First-principles data

Ti2MnPtSb2 [R3m] by DFT (r2SCAN) => lightness in the CIE L*a*b* color space 74, CIELAB a* -2, CIE b* 0.00, CIELAB chroma C* 2
monoclinic LiCu₂BP₂O₁₀H₂ [C2/c, #15] by r2SCAN+U => average spin moment per Cu atom including induced moments 1 Bohr magnetons
hexagonal CaLiOCl [P6₃mc, #186] by DFT (r2SCAN) => r²SCAN bandgap excluding SOC 4.87 eV
PdAuSe4 [C2/m] by DFT (r2SCAN) => volume 21 Å³ per atom